Computed values

## chalcopyrite ZnSiAs2 (I-42d)
r2SCAN+rVV10 results
CBM effective mass: 0.35 mₑ

## Zr₅C₃S (P6₃mc)
phonons alone in r2SCAN, at 300 K results
electron mean free path at room temperature: 8.3 nm

## MgHfCr4Ga2 (P4/mmm)
r2SCAN+rVV10 results
crystallographic density D_x: 7.25 g/cm3
formation energy with respect to competing phases: 95 meV/atom
crystal binding energy relative to isolated atoms: 3.81 eV/atom

## Ba2NBr (R-3m)
r2SCAN+rVV10 results
maximum Brillouin figure of merit n⁷p²/(ρv): 578.5 10⁻⁹ m² s/kg
dn_avg/dP: 11.94 10⁻³ per GPa
maximum stress-optic constant C: 48.3 per TPa
highest AO figure of merit for longitudinal acoustic waves: 13.29 10⁻¹⁵ s³/kg

## BiCuSn₄Te₆ (P6₃)
DFT (r2SCAN) results
formation energy per atom: -0.17 eV/atom

## Zr₅Pb₃Se (P6₃/mcm)
DFT (r2SCAN) results
cell volume per atom: 22.4 A^3/atom

## NaCaSbTe₃ (Imm2)
GW (G0W0@r2SCAN) results
theoretical E_gap: 0.41 eV

## Li₂IBr (R3̄m)
r2SCAN, of the electrons alone results
Δn: 0.018
index of refraction: 1.889

## Ge3As4 (P-43m)
r2SCAN+rVV10 results
cell volume per atom: 22.9 A^3/atom

## ZnSc₂Se₄ (Pnma), gap: G0W0, wavelength: 589, thickness: 500
DFT (r2SCAN) results
theoretical Kane energy at the minimum direct band gap: 0.05 eV

## PrPd₂Bi (Fm3̄m)
DFT-PBEsol results
remark: 4f moments left out
magnetic moment per atom: 0.00 μB per atom

## LuSI (Pmmn), temperature: 300, carriers: holes, doping: 19
phonons at Γ and the response to a field (r2SCAN+rVV10) results
total (electronic + ionic) dielectric constant passed to AMSET: 9.0
effective polar phonon energy: 26 meV

## Cu₂ZrCl₆ (Cm)
r2SCAN+rVV10 with independent particles and HSE06's gap, at 589 nm results
Δn at 589 nm (for hν < direct E_g): 0.246
index of refraction at λ = 589 nm (if hν is below the direct bandgap): 2.12

## AcTaO₄ (P2₁/c)
hybrid DFT (HSE06) results
theoretical min. direct gap: 5.13 eV

## RbH2IBr2 (Cm)
DFT (r2SCAN) results
formation energy per atom: -0.77 eV/atom

## Ag2CdZn (Fm-3m)
DFT (r2SCAN) results
formation energy per atom: -0.02 eV/atom

## AgLaOTe (P4/nmm), gap: HSE06, wavelength: 589, thickness: 500
an independent-particle absorption spectrum (PBE, shifted to HSE06's gap) results
theoretical absorption onset relative to the band gap: 0.04 eV
polarization-dependent absorption edge shift: 0.63 eV
abs. coeff. (589 nm): 0.00 per μm
theoretical maximum solar cell efficiency for a film 500 nm thick: 13.5 %

## NaZrReH6 (R3m)
DFT (r2SCAN) results
magnetic moment per atom: 0.00 μB per atom

## Pt2TlSb (P-6m2)
DFT (r2SCAN) results
crystallographic density D_x: 14.16 g/cm3
formation energy with respect to competing phases: 32 meV/atom
crystal binding energy relative to isolated atoms: 4.32 eV/atom
D(E_F): 0.41 per eV per atom

## BaTiO₂F₂ (Cc)
DFT (r2SCAN) results
formation energy per atom: -3.72 eV/atom

## SrYS₂ (R3̄m)
DFT (r2SCAN) results
energy width ΔE of the transparent range above the lowest plasmon resonance: 1.79 eV
spectral width of the hyperbolic region: 0.00 eV
C*_ab: 59
L*: 49
redness (a*): 43
b*: 40

## K3AgGe4 (Pmmn)
DFT (r2SCAN) results
theoretical E_gap: 1.07 eV

## Hg₅As₂I₄ (I4̄)
r2SCAN+rVV10 results
CBM effective mass: 0.14 mₑ

## Zr₂S (P6₃/mmc)
DFT (r2SCAN) results
crystallographic density D_x: 5.81 g/cm3
formation energy with respect to competing phases: 21 meV/atom
crystal binding energy relative to isolated atoms: 6.01 eV/atom
D(E_F): 0.36 per eV per atom